| Crystal | Space group | System | Theory | Electron affinity [eV] |
|---|---|---|---|---|
| (100)-oriented Cd₃Mg₂Te₅ surface | I-4m2, tetragonal | 4.6 Å film | HSE06 hybrid DFT | 3.08 |